First-principles data

NiSO4 (#63), S_i⁰ defect, 48-atom supercell
functional: DFT (PBEsol)
remark: not the ground state
total spin moment ms of the cell: 16 Bohr magnetons
largest atomic spin magnetic moment: 1.616 Bohr magnetons

Al3GaN3P (#8), V_Ga⁰ defect (next to 4 N), 32-atom supercell
functional: r²SCAN+D4
remark: doubtful: the moment doesn't fit the electron count, so bands are partly filled on this k-mesh
total spin moment ms of the cell: 2 Bohr magnetons
largest atomic spin magnetic moment: 0.507 Bohr magnetons

Al6Ge5 (#167), Cr_Al defect, 1 of 24 replaced
functional: r²SCAN+rVV10
remark: doubtful: the moment doesn't fit the electron count, so bands are partly filled on this k-mesh
total spin moment ms of the cell: 3.273 Bohr magnetons
largest atomic spin magnetic moment: 3.498 Bohr magnetons

BiMnSe2I (#12), Si_Bi defect, x_Si = 25%
functional: DFT (PBEsol)
remark: not the ground state
total spin moment ms of the cell: 19 Bohr magnetons
largest atomic spin magnetic moment: 4.265 Bohr magnetons

rutile TiO2 (P42/mnm), Cr substituting for Ti, 1 in 8
functional: optB86b-vdW
total spin moment ms of the cell: 2 Bohr magnetons
largest atomic spin magnetic moment: 1.900 Bohr magnetons

NaBa4CuC2O10 (I-42m), neutral Ba vacancy, 36-atom cell
functional: DFT (r2SCAN)
total spin moment ms of the cell: 2 Bohr magnetons
largest atomic spin magnetic moment: 0.496 Bohr magnetons

CoZrLiGe (#216), V_Co⁰ defect, 32-atom supercell
functional: TM
total spin moment ms of the cell: 1 Bohr magnetons
largest atomic spin magnetic moment: 0.174 Bohr magnetons

GaCo6MgC2 (#225), Co_Mg⁰ defect, 40-atom supercell
functional: optB86b-vdW
remark: doubtful
total spin moment ms of the cell: 8.341 Bohr magnetons

HgMgS2 (#8), Au_Mg defect (site 2 of 2), 1 of 8 replaced
functional: DFT (PBEsol)
total spin moment ms of the cell: 0.973 Bohr magnetons
largest atomic spin magnetic moment: 0.219 Bohr magnetons

TiZr2GeO8 (#12), V_Zr⁰ defect, 36-atom supercell
functional: DFT (PBEsol)
remark: doubtful: the moment doesn't fit the electron count, so bands are partly filled on this k-mesh
total spin moment ms of the cell: 3.388 Bohr magnetons
largest atomic spin magnetic moment: 0.373 Bohr magnetons

Al7P3AsSb3 (R3m), S substituting for P (site 2 of 3), 1 in 9
functional: TASK
remark: doubtful
total spin moment ms of the cell: 0.300 Bohr magnetons
largest atomic spin magnetic moment: 0.014 Bohr magnetons

NiNbSi2 (#129), Si_Nb⁰ defect, 32-atom supercell
functional: DFT (PBEsol)
remark: doubtful
total spin moment ms of the cell: 1.016 Bohr magnetons

CrCuGeS4 (#12), V_Ge⁰ defect, 28-atom supercell
functional: DFT (r2SCAN)
remark: doubtful: the moment doesn't fit the electron count, so bands are partly filled on this k-mesh
total spin moment ms of the cell: 0.694 Bohr magnetons
largest atomic spin magnetic moment: 2.563 Bohr magnetons

In4Cu2AuNi5 (#156), Co_Cu defect (next to 3 Au, 5 In and 6 Ni), 1 of 6 replaced
functional: r²SCAN+rVV10
remark: doubtful
total spin moment ms of the cell: 2.482 Bohr magnetons

Ni2BaAs2O8 (#148), Al_Ni defect, 1 of 8 replaced
functional: r²SCAN+rVV10
total spin moment ms of the cell: 13.07 Bohr magnetons
largest atomic spin magnetic moment: 1.621 Bohr magnetons

V5S8 (#12), Cu_S defect (site 2 of 3), 1 of 16 replaced
functional: DFT (r2SCAN)
total spin moment ms of the cell: 19 Bohr magnetons
largest atomic spin magnetic moment: 2.000 Bohr magnetons